With r2SCAN, we obtain for Ni14Lu2As3 (R32) a mass density of 9.80 g/cm^3, a formation energy with respect to competing phases of 97 meV atom⁻¹, a cohesive energy of 4.65 eV/atom and an electronic density of states at the Fermi level N(EF) of 0.83 per eV per atom.